Computed values

compound; symmetry; system; theory; remark; result
zinc platinum silicide (Zn2Pt16Si9); P1; far configuration; DFT (PBEsol); -; minimum Zn–Zn separation 4.232 angstrom
BaBiSbB2O7; R3; -; MACE-MPA-0+D3(BJ) (machine-learned potential); -; volume 14.3 Å³ per atom
α-tantalum hemicarbide; -; Re substitutional on Ta (ReTa), 1-in-18 replacement; rev-vdW-DF2; -; density of states N(E) averaged over approximately EF ± 0.4 eV 0.313 states/eV per atom
NbMo3SSe7; P3m1; Sb substitutional on S (SbS), 1-in-4 replacement; r2SCAN+rVV10+SOC; -; density of states N(E) averaged over approximately EF ± 0.4 eV 0.284 states/eV per atom
Sc-Pd-Ag compound Sc4Pd5Ag; P4/mmm; -; rev-vdW-DF2; -; density of states N(E) averaged over approximately EF ± 0.2 eV 0.573 states/eV per atom
SnGe5S3Te3; P1; P substitutional on Te (PTe) (site 3 of 3), 1-in-12 replacement; DFT (PBEsol); -; "lattice constant a 4.028 angstrom; unit cell dimension b 6.736 angstrom; c-axis lattice parameter 11.03 angstrom; mean dopant-site bond length (CN = 6) 2.638 angstrom; change in average atomic volume -2.344 %"
Al3P2As; P3m1; neutral As vacancy defect (VAs), 24 atoms/cell; HSE06 hybrid DFT; doubtful; "theoretical width of the largest electronic gap close to EF 0.865 eV; total spin magnetic moment of the cell 0.500 μ_B; largest atomic spin magnetic moment 0.040 μ_B"
Sr-Mg-Pd compound SrMgPd2; R-3m; (11-20) surface plane, film thickness 6.8 Å; DFT-LDA; doubtful: it includes the strain energy of another functional's geometry; surface energy per unit area 1.06 J m⁻²
vanadium nickel germanide (VNi14Ge); P4/mmm; -; r2SCAN meta-GGA; doubtful; "lattice constant a 4.967 angstrom; c-axis lattice parameter 6.976 angstrom"
Cd5S2Se2Te; Cm; -; Stillinger-Weber (force field); -; volume 27.6 Å³ per atom
scandium indium aluminum nitride (ScInAl4N6); Cm; -; DFT (PBEsol); -; electron effective mass m* 0.29 m_e
Y-Ag-Cu compound Y5AgCu2; I4/mcm; neutral Cu-on-Y antisite defect (CuY) (12-fold site), 32-atom simulation cell, with respect to the elemental phases; DFT (PBEsol); -; ΔEf 0.87 eV
niobium tin sulfide (NbSn2S6); C2/m; -; rVV10; -; "density of states N(E) averaged over approximately EF ± 0.2 eV 0.271 states/eV per atom; Hill-averaged shear modulus GH 20.99 GPa; Young's modulus (Voigt–Reuss–Hill average) 53.02 GPa; VRH Poisson's ratio 0.263"
La-Zn-In compound La2Zn2In; P4/mbm; -; HSE06 hybrid DFT; -; density of states N(E) averaged over approximately EF ± 0.2 eV 0.769 states/eV per atom
NiAs-type niobium monosulfide (10-10); P63/mmc; film thickness 11.3 Å; DFT-LDA; -; work function 4.44 eV
zirconium titanium nitride (Zr2TiN); P63/mmc; (11-20) surface plane, film thickness 6.3 Å; r2SCAN meta-GGA; -; surface energy per unit area 2.04 J m⁻²
LaIn2S4; Cmmm; -; DFT (PBEsol); -; volume 23.7 Å³ per atom
Y2CI2; R-3m; two-dimensional crystal, N = 2 layers; rSCAN; -; hole conductivity effective mass (directional harmonic mean) 0.366 m_e
InGaB3Sb5; Cm; -; r2SCAN meta-GGA; -; volume 22.9 Å³ per atom
Rh-Pd-Zn-Ga compound RhPdZnGa; P4mm; neutral Rh-on-Pd antisite defect (RhPd), 32 atoms/cell; DFT (PBEsol); -; density of states N(E) averaged over approximately EF ± 0.4 eV 0.311 states/eV per atom
Ti-Al-Sn compound Ti2AlSn; P4/mmm; neutral native Al interstitial (Al_i), 32 atoms/cell; DFT-LDA; -; density of states N(E) averaged over approximately EF ± 0.4 eV 0.769 states/eV per atom
La-Co-Al compound LaCoAl; P21/c; (100) surface plane, film thickness 9.4 Å; HSE12; -; density of states N(E) averaged over approximately EF ± 0.2 eV 0.522 states/eV per atom
Sc2AsTe; P63/mmc; (11-20) surface, 9.8 Å film; r2SCAN meta-GGA; -; surface energy per unit area 1.08 J m⁻²
YSc2RhAl3Si2; Amm2; -; r2SCAN meta-GGA; -; "lattice constant a 4.126 angstrom; unit cell dimension b 11.66 angstrom; c-axis lattice parameter 6.637 angstrom"